{"compound": "ordered In0.25Ga0.5Al0.25Sb", "space_group": "Pmm2", "system": "-1.6% equibiaxial strain in (001)", "method": "r2SCAN meta-GGA", "longest distance from Ga to its first shell of neighbours [Å]": 2.660, "strain normal to the (001) plane [%]": 1.471}
{"compound": "AlGaO3", "space_group": "Cm", "system": "+2% [001] uniaxial strain", "method": "DFT (PBEsol)", "longest distance from Ga to its first shell of neighbours [Å]": 2.054, "mean transverse strain [%]": -0.688}
{"compound": "monoclinic GaInO3", "system": "+1.5% equibiaxial strain in (010)", "method": "DFT (PBEsol)", "longest distance from Ga to its first shell of neighbours [Å]": 1.892, "strain normal to the (010) plane [%]": -0.976}